mBEEF gives trigonal VCrN (No. 162) (remark: doubtful: it includes the strain energy of another functional's geometry) a heat of formation of -0.54 eV per atom.

SCAN gives orthorhombic SrAu2B2 (No. 70) (remark: doubtful: it includes the strain energy of another functional's geometry) a heat of formation of -0.07 eV per atom.

r²SCAN gives orthorhombic CdGa3 (No. 65) (remark: doubtful: it relaxed to a cell whose proportions differ from the given one's by over 8%) a heat of formation of 0.14 eV per atom.

HSE06 gives trigonal VCrP (No. 162) a heat of formation of 0.05 eV per atom.

TM gives trigonal In2Al4P3Sb3 (No. 156) a heat of formation of -0.14 eV per atom.

r²SCAN predicts that hexagonal CaAu2 (No. 191) has a heat of formation of -0.75 eV per atom.

BLYP gives BaSr3Zr4O12 (Amm2) (remark: doubtful: it includes the strain energy of another functional's geometry) a heat of formation of -3.51 eV per atom.

PBEsol predicts that rhombohedral MgZn3S2Se2 (No. 160) has a heat of formation of -0.87 eV per atom.

HSE06 predicts that tetragonal Rh3Ni3Ru2Al8 (No. 99) (remark: doubtful: it includes the strain energy of another functional's geometry) has a heat of formation of -1.04 eV per atom.

PBEsol gives orthorhombic Nb2AlSn3 (No. 43) a heat of formation of -0.13 eV per atom.

r²SCAN gives tetragonal ScHfSn (No. 129) a heat of formation of -0.56 eV per atom.

PBEsol gives orthorhombic MnCo3Ni2 (No. 38) a heat of formation of 0.03 eV per atom.

PBEsol predicts that W2AlInS8 (C2/m) (C2/m order with 100% unlike pairs) has a heat of formation of -0.58 eV per atom.

r²SCAN gives rhombohedral Hg4SnSe5 (No. 166) a heat of formation of -0.20 eV per atom.

PBEsol gives α-Mg2C3 a heat of formation of 0.17 eV per atom. Experiment gives it a formation enthalpy of 80 kJ/mol (298 K).

MACE-MPA-0 (machine-learned potential) predicts that tetragonal Y5SiSe4 (No. 87) has a heat of formation of -1.66 eV per atom.

PET-OMat-S (machine-learned potential) gives Cs3K2AuSb2 (R-3m) a heat of formation of -0.49 eV per atom.

SevenNet-l3i5 (machine-learned potential) gives orthorhombic Ti5NbNi6 (No. 71) a heat of formation of -0.36 eV per atom.

HSE06 predicts that stannite Ag2ZnSiSe4 (I-42m) (remark: doubtful: it includes the strain energy of another functional's geometry) has a heat of formation of -0.48 eV per atom.

HSE06+D3(BJ) gives SiH2F2 (C2/c) (remark: doubtful: it includes the strain energy of another functional's geometry) a heat of formation of -1.61 eV per atom.

r2SCAN+SOC gives Hf3Ta5N8 (Amm2) a heat of formation of -1.44 eV per atom.

r²SCAN gives Ba2CoWO6 (Fm-3m) a heat of formation of -2.62 eV per atom.

OFR2 predicts that trigonal LaLuCu2Ni2 (No. 164) (remark: doubtful: it includes the strain energy of another functional's geometry) has a heat of formation of -0.29 eV per atom.

TPSS gives Pd2AgS4 (P2/m) (remark: doubtful: it includes the strain energy of another functional's geometry) a heat of formation of -0.12 eV per atom.

PET-MAD-S 1.6 (machine-learned potential) predicts that cubic Cd3PbSe4 (No. 221) has a heat of formation of -0.62 eV per atom.

SevenNet-l3i5 (machine-learned potential) predicts that Ga3In2P2Sb3 (I-4m2) has a heat of formation of -0.18 eV per atom.

PBEsol gives Fe2Pt3Cu2 (C2/m) a heat of formation of -0.10 eV per atom.

MACE-MPA-0+D3(BJ) (machine-learned potential) gives ZrHf2GeO8 (Cm) a heat of formation of -3.18 eV per atom.

LDA predicts that CdGa4Sb4Se (R3m) (remark: doubtful: it includes the strain energy of another functional's geometry) has a heat of formation of -0.20 eV per atom.

PBEsol gives tetragonal Sr2PtPd3Ga4 (No. 115) a heat of formation of -0.75 eV per atom.

r2SCAN+rVV10 predicts that HfSnSe4 (Imm2) has a heat of formation of -0.90 eV per atom.

LDA gives monoclinic ZrW2MoC4 (No. 12) (remark: doubtful: it includes the strain energy of another functional's geometry) a heat of formation of -0.17 eV per atom.